{"compound": "Gd₂Ge₂Mg", "space_group": "P4/mbm", "method": "r²SCAN", "magnetic moment [μB per atom]": 0.00}